3C polytype of SiC (F-43m) with antimony substituting for 3.7% of the carbon at a dopant density of 1.8×10²¹ cm⁻³, neutral dopants in a periodic supercell, undoped r2SCAN lattice parameters, without SOC
functional: LAK on r2SCAN geometries
remark: not checked against measurements
EF − EC (undoped host with the same number of electrons in jellium): 0.699 eV

two-atom system of uncharged Tc and Ru in free space, lowest state found, referenced to the free atoms
functional: scalar-relativistic CCSD(T)
remark: not checked against measurements; less sure, as one determinant describes the pair poorly
two-body interaction energy at 1.8 Å separation: -1.774 eV
two-body interaction energy at 2 Å separation: -2.542 eV

nickel monosilicide in Pnma, vacancy-assisted Zn migration, Si-substitutional, in a pair with V_Si, axes chosen so that c > a > b
functional: RPBE on r2SCAN geometries
remark: not checked against measurements
impurity–vacancy binding energy (positive if attractive): -0.14 eV

ligand redistribution TaI5(g) + SiH2Cl2(g) → TaHI4(g) + SiHCl2I(g)
functional: PBE0-D3(BJ)//ωB97X-D3(BJ)
remark: not checked against measurements
H(TS) − H(separated reactants) at 298 K on the singlet (S = 0) surface: 48.9 kJ mol⁻¹

Lu on the Ga site at the 180° domain boundary on the (21-30) plane in wurtzite GaN, IDB*, kink density 1 per 2.5 cells, wall displacement via kink migration, charge 0, wall coverage one defect per 87 Å²
functional: PBEsol on r2SCAN+rVV10 geometries
remark: not checked against measurements
defect binding energy at the domain wall, where positive values favour binding: 0.098 eV
absolute domain-to-domain energy difference of the defect: 0.000 eV

a-In–Ga–Zn–O with cation ratio In:Ga:Zn = 1:3:6, Zn atom (bonded to 5 O; 3.78 Å from the defect) at an O vacancy (charge +2; the missing O was bonded to 1 In, 2 Ga and 1 Zn; nearest metals Zn at 2.3 Å, In at 2.6 Å, Ga at 2.8 Å, Ga at 2.9 Å and Ga at 3.1 Å)
functional: r²SCAN
remark: such values missed their lab check; a learned potential made the glass
⁶⁷Zn quadrupolar coupling constant C_Q: 25.9 MHz
quadrupolar asymmetry parameter ηQ: 0.51

AlCl3 adsorbed on hydroxylated monoclinic ZrO2(-111), with 4.5 bridging OH per nm², coverage 0.75 per nm², intact
functional: r2SCAN+rVV10
remark: not checked against measurements; counts from the monomer, though the vapour can be largely dimers; a bond of the surface opens
Ead (negative values indicate attraction to the surface): -3.71 eV

Sc_i in amorphous Si3N4, q = 0, ensemble mean over amorphous models, lowest-energy site in each
functional: HSE06 on r2SCAN geometries
remark: not checked against measurements; a learned potential made the glass; the guest binds to a flaw of the glass in some cells; charge or spin leaves the guest in some cells; the glass settled further in some cells
formation energy with μ_Sc set to the energy of an isolated Sc atom: -4.96 eV

a-InGaZnO4 cooled at a rate of 3 × 10¹² K/s, O atom (bonded to 2 In, 1 Ga and 1 Zn; 3.45 Å from the defect) at an O vacancy holding one H (charge +1; as H on metal; the missing O was bonded to 1 Ga and 3 Zn; nearest metals Ga at 1.8 Å, Zn at 1.9 Å, Zn at 2.9 Å, Zn at 3.1 Å and Ga at 3.3 Å)
functional: LAK on r2SCAN geometries
remark: such values missed their lab check; a learned potential made the glass; includes a lasting rearrangement of the glass; the sign means little, as η is near 1
oxygen-17 quadrupolar coupling C_Q: -2.07 MHz

dissociation of adsorbed AlF3 into adsorbed AlF2 and F on Ru(0001)
functional: r2SCAN+rVV10//rev-vdW-DF2
remark: the same calculation in rev-vdW-DF2 missed its lab check
intrinsic activation energy of the surface step, from the adsorbed reactant: 1.06 eV
ETS − E(gas-phase reactant): -0.92 eV

gaseous Ir(acac)(cod), acac: acetylacetonato, cod: 1,5-cyclooctadiene
functional: PBE0-D3(BJ)
central-atom-to-ligand Ir-O distance: 2.039 Å
shortest center-to-ligand Ir-C distance: 2.080 Å
d_max(Ir-C), center to ligand: 2.093 Å
q(Ir) of the central atom, IAO: 0.73 e
QTAIM charge on the central Ir: 0.78 e

Ti7P4 in C2/m
functional: r2SCAN+rVV10//rev-vdW-DF2
remark: only collinear orders in a small cell were searched
net magnetic moment per f.u.: 0.47 μB
largest atomic magnetic moment: 0.17 μB

free-standing (111) slab of polar orthorhombic (Pca21) HfO2 with 3 cation layers, polar axis [001], H2O-covered surfaces (4 H2O/45 Å² each)
functional: PBEsol on r2SCAN+rVV10 geometries
remark: not checked against measurements; includes the effect of the field from its faces' net charge
slab energy in excess of the bulk crystal and free H2O at 0 K, divided by the total area of both surfaces: -0.336 J/m²
E_form from bulk monoclinic P21/c and free molecular H2O at 0 K: -97.1 meV per cation

amorphous Al2O3 film on amorphous InGaZn4O7, O atom (bonded to 3 Al at 1.77 to 1.85 Å; 1.6 Å into the amorphous Al2O3 from the interface) in a stack
functional: r2SCAN ΔSCF on HSE06 geometries
remark: atoms' shifts narrowly missed their lab check; one small model of the interface; includes this model's interface dipole
O 1s binding energy shift relative to the average inside the amorphous InGaZn4O7: 0.21 eV

titanium digermanide in Fddd, glide on (001) with slip vector 1/2[1-10], slip between adjacent atomic layers 2.19 Å apart, cell setting with b < a < c
functional: r²SCAN
remark: not checked against measurements
unstable stacking fault energy γ_usf with relaxation only normal to the slip plane: 1189 mJ/m²
fractional slip displacement at the energy maximum, relaxed only along the plane normal: 0.25
theoretical shear strength from the maximum slope of the γ-surface slip path, with relaxation only perpendicular to the slip plane: 14.77 GPa

interstitial H near the interface of amorphous ZrO2 on amorphous SiO2, 0.8 Å into the amorphous SiO2 from interface 1, bonded to 1 O at charge +1, bonded to 1 Zr at charge -1
functional: r²SCAN
remark: one site in one model; includes a wider rearrangement of the stack; not converged with the cell's size; its depth differs with its charge; the same calculation in HSE06 missed its lab check
(+1/-1) charge transition level above the a-ZrO2 VBM: 2.83 eV

gaseous Hf(EtCp)(NMe2)⁻, doublet, anion of: (dimethylamido)(ethylcyclopentadienyl)hafnium
functional: B2GP-PLYP-D3(BJ)//ωB97X-D3(BJ)
remark: spin-contaminated
quartet–doublet electronic energy gap (EQ − ED): 0.49 eV

AlN(0001) with NH2 and NH3 coadsorbed in a 3:1 ratio and occupying all top-layer Al sites, band of the scissor of NH2 bonded to Al (the lower in wavenumber of 2 such; 6 modes per cell), 1.0 nm² per periodic cell
functional: rev-vdW-DF2
remark: not checked against measurements; the slab has an unscreened polarization field
infrared band strength per cell for out-of-plane polarisation: 71 km/mol

vacuum-separated Hf0.5Zr0.5O2 (110) slab containing 8 cation layers and constructed from the monoclinic structure (space group P21/c), alternating planes of hafnium and zirconium, uptake of 1 H2O per 38 Å² cell on each face
functional: one-shot HSE06 on r2SCAN+rVV10 orbitals and geometries
remark: the same calculation in r2SCAN+rVV10 missed its lab check
surface energy σ (mean of both faces, relative to the crystal and free H2O at 0 K): 0.71 J/m²
ΔE_ads per H2O vs. the bare slab (exothermic if negative): -1.749 eV

TiO2 with a rutile-type crystal structure, (100) film at +1% biaxial strain, space group Pnnm, the ideal rutile cell's axes
functional: DFT-LDA
remark: the same calculation in r2SCAN+rVV10 missed its lab check; functionals disagree on whether it's polar; r2SCAN+rVV10 missed a lab check of how strain shifts anatase's soft mode; undoped rutile TiO2 comes out much too soft
wavenumber of the soft transverse optical phonon polarised along a: 123 cm^-1
wavenumber of the soft transverse optical phonon polarised along b: 103 cm^-1
polar soft-mode frequency ωSM along c: 85 cm^-1
soft-mode share of the a-axis lattice permittivity: 0.98
relative contribution of the soft mode to the lattice dielectric constant along b: 0.99
relative contribution of the soft mode to the lattice dielectric constant along c: 1

the gas-phase silylation WH2Cp2 + SiH4 → WH(SiH3)Cp2 + H2
functional: ωB97X-D3(BJ)
length of the newly formed W–Si bond in the first product: 2.52 Å
MBO(W–Si) for the new bond in the first product: 0.95
first product's Hirshfeld charge on tungsten: 0.15 e
r(H-H) for the newly formed bond in product 2: 0.76 Å
bond order (Mayer) of the H-H bond created in the second product: 1.00

gas-phase reaction Si(CH3)3(OC(CF3)(CHC(CF3)(O))) → Si(CH3)2(OC(CF3)(CHC(CF3)(O))) + CH3
functional: rev-vdW-DF2//PBE0-D3(BJ)
enthalpy of reaction at 298 K: 146.7 kJ mol⁻¹

single Sb atom on freestanding pristine monolayer HfSe2 in the 1T phase
functional: RPBE on r2SCAN+rVV10 geometries
remark: not checked against measurements; may not be converged
penetration barrier through the sheet from the landing site: 2.31 eV

gas-phase dissociation CF3O⁺ (much stretched) → COF2⁺ + F, parent molecule: trifluoromethoxy radical
functional: ωB97M-V//ωB97X-D3(BJ)
remark: not checked against measurements; DFT may falsely share the charge between the ion's pieces
energy of dissociation at 0 K: 1.12 eV

HCl adsorbed on bare α-MoO3(010), coverage 0.77 per nm², intact
functional: r2SCAN+rVV10
remark: not checked against measurements
Ead (negative values indicate attraction to the surface): -0.19 eV

Mg atom adsorbed on free-standing graphene containing a divacancy with 4 O-for-C substitutions around its edge, at its final position after adsorption
functional: r2SCAN+rVV10
remark: this method missed its lab check
distance from the sheet's mid-plane: 1.11 Å

acetic acid adsorbed on Si(111), with one H on each top Si atom, coverage 0.87 per nm², reacted: C2H5O2 (with H from the surface, on Si)
functional: r2SCAN+rVV10
remark: not checked against measurements; other products may be lower
reactive chemisorption energy, gas-phase reference (negative = exothermic): -1.03 eV

bare (100)-oriented copper surface, ordered monolayer of the alkyne C14H26 (R-C≡CH → RCC* + ½ H2, R = dodecyl), Γ = 5.26 molecules nm⁻², 2/cell
functional: r2SCAN+rVV10 on rev-vdW-DF2 geometries
remark: not checked against measurements
energy change per molecule on reaction of the gas with the uncoated surface (negative if energy is released): -2.28 eV
work function Φ of the uncoated substrate: 4.66 eV

inverse spinel zinc orthostannate in P4122, Ge replacing Zn, at the 4a Wyckoff position, CN = 6 (O), d_avg = 2.13 Å, Δμi = 0 for all exchanged species, referenced to the pure elements
functional: rev-vdW-DF2 with HSE06 band edges
remark: a lower state may be missing; not checked against measurements
formation energy with the Fermi level at midgap: -1.55 eV
favoured charge state with the Fermi energy at the middle of the band gap: 2 e

dissociation of SiClOC(CH3)(CHC(CH3)(O))* into SiOC(CH3)(CHC(CH3)(O))* and Cl* on Si-terminated RhSi(011) (MnP structure, b < a < c setting)
functional: RPBE//rev-vdW-DF2
remark: not checked against measurements
surface reaction energy ΔE, each adsorbate in its own cell: 0.32 eV

an isolated pair of neutral Fe and Se atoms, lowest electronic state found, relative to the separate atoms
functional: scalar-relativistic MP2
remark: not checked against measurements; far from CCSD(T), as second order isn't enough
two-body interaction energy at 1.3 Å separation: 21.58 eV
two-body interaction energy at 1.4 Å separation: 12.53 eV

gaseous SeH(CF3), name: hydrido(trifluoromethyl)selenium
functional: CCSD(T)//ωB97X-D3(BJ)
vertical ionization potential: 10.27 eV